alpha-cristobalite SiO2 (101) surface carrying 4.9 × 10¹⁴ NH2/cm², band of the N-H stretch of weakly hydrogen-bonded NH bonded to two Si (one mode per cell) at the reacting site after the step N-H* + SiMe3(NMe2) → N-SiMe3* + HNMe2, in-plane cell area of 1.6 nm² by rev-vdW-DF2 (remark: not checked against measurements; one of several forms of this termination; the product may have lower forms) => I_IR per cell (E ⊥ surface) 4.6 km/mol
clean (2 × 1) Si(001) surface, band of the rock of CH3 bonded to Si (mixed with the wag of SiH2 bonded to C and Si; 2 modes per cell) at the reacting site after the step SiH3CH3(g) → SiH2CH3* + H* (at the two atoms of one dimer (bare Si and bare Si)), in-plane cell area of 2.4 nm² by r²SCAN+rVV10 (remark: not checked against measurements; this method's intensities are noisy on Si and Ge, and weak ones by twofold or more; the product may have lower forms) => I_IR per cell (E ⊥ surface) 110 km/mol